DFT results

| Compound | Symmetry | Theory | Formation energy [eV per atom] | experiment |
|---|---|---|---|---|
| terbium thorium selenide Tb6ThSe8 | Fm-3m, #225 | r2SCAN meta-GGA | -2.06 | - |
| Li2CuSbSe4 | I-42m, #121 | DFT (PBEsol) | -0.52 | - |
| cesium lithium oxide CsLiO | Cmce, #64 | optB86b-vdW | -1.55 | - |
| RbCuSe | Pnma | DFT (PBEsol) | -0.64 | - |
| ruthenium niobium oxide Ru2Nb3O10 | P4_2/mnm, #136 | r2SCANh | -2.33 | - |
| zirconium carbide Zr7C6 | R-3, #148 | r2SCAN meta-GGA | -0.99 | - |
| tin vanadium sulfide SnV16S24 | P-31m, #162 | r2SCAN meta-GGA | -1.15 | - |
| WTe2 | R3m | r2SCAN+D4 | -0.08 | WTe2 (Pmn21): formation enthalpy = -38 kJ/mol (single crystal, 298.15 K, fluorine combustion calorimetry) |
| MgBeS2 | I-42d | r2SCAN meta-GGA | -1.39 | - |
| CsAg7Cd8 intermetallic | P-31m, #162 | r2SCAN+rVV10 | -0.04 | - |
| Hf16Ni31CdAl16 intermetallic | I-43m, #217 | r2SCAN meta-GGA | -0.60 | - |
| Be4PoSe3 | I-42m, #121 | r2SCAN+rVV10 | -0.69 | - |